Q: What does r2SCAN+rVV10 give for a surface Ru atom (bonded to 9 Ru, and to N of the adsorbate; 0.1 Å above the adsorbate-free surface's top heavy atom) beside intact adsorbed MeNH2 on uncovered (0001) face of ruthenium (coverage 0.99 per nm²)?
A: The shortest bond length Ru-Ru is 2.62 Å, the longest bond length Ru-Ru is 2.73 Å and the bond length Ru-N (to the adsorbate) is 2.20 Å.